According to PBEsol, WMoO6 (space group P4/nmm) has a formation energy of -2.1 eV per atom.